{"compound": "ordered NaMgSb0.5As0.5", "space_group": "Pmma", "system": "1 + 1 superlattice", "method": "GGA-PBEsol", "mean interatomic distance between antimony and its 9 nearest neighbouring atoms [Å]": 3.098}